Simulation summary

transition-state theory on optB88-vdW//r²SCAN+rVV10 (no better than guessing on published processes) predicts that the initial uptake of tetraisopropoxohafnium after the inhibitor acetylacetone (enol) (100 Pa; a full layer wherever it stays) on bare Cu(111) versus amorphous SiO2 with 4.1 OH per nm² (precursor at 10 Pa) (remark: r2SCAN+rVV10 missed its lab check on sticking probabilities; first steps on ideal surfaces, not a film's selectivity; one patch of a glass that a learned potential made; the slab has a lower form; this approach missed its lab check on selectivity) has a log10 of the uptake rate on Cu(111) over that on SiO2 (150 °C) of 0.0.